monoclinic Sc₃O₄ (P2/c)
functional: r²SCAN
V/N: 12 Å3/atom

CoSO4 (Cmcm)
functional: r2SCAN+U fit to orders, Monte Carlo
T_N from exchange constants fitted to spin-configuration energies: 18 K
experimental value: Néel temperature 15.5 K (α, CrVO4 type)

orthorhombic LiTi₂N₃ (Cmcm)
functional: r²SCAN
net magnetization: 0.0 μB per atom

monoclinic Y₄N₂Se₂S (C2/m)
functional: r²SCAN
mass density: 4.75 g cm⁻³
ΔE vs. competing phases: -13 meV per atom
E_coh: 5.95 eV atom⁻¹

monoclinic S (C2/c)
functional: HSE
theoretical bandgap energy: 2.7 eV
experimental value: S (Fddd): band gap 2.6 eV (300 K)

SiNF (Pca21)
functional: diffusion Monte Carlo on cohesion (with LDA's fixed nodes)
diffusion Monte Carlo cohesive energy: 5.73 eV atom⁻¹

orthorhombic RuO₂ (Pbcn)
functional: r²SCAN
mass density: 7.12 g cm⁻³
E_coh: 5.14 eV atom⁻¹
N(EF): 0.207 per eV per atom
experimental value: RuO2 (P42/mnm): cohesive energy 5.02 eV per atom (heats of formation); RuO2 (tetragonal, P42/mnm): density 6.97 g/cm³ (relative density)

Ti2RuO6 (P21/c)
functional: r2SCAN+U
theoretical smallest direct gap: 0.45 eV

HoOBr (R-3m)
functional: r2SCAN+rVV10
remark: 4f levels left out
theoretical energy gap of a single layer in vacuum: 4.09 eV

monoclinic Ti₃MoN₅ (C2/m)
functional: r²SCAN
V/N: 10 Å3/atom

triclinic Mn₂AlO₂F₃ (P-1)
functional: r2SCAN+U
V/N: 12 Å3/atom

Nb3C (C2/m), no spin
functional: r²SCAN
V/N: 15 Å3/atom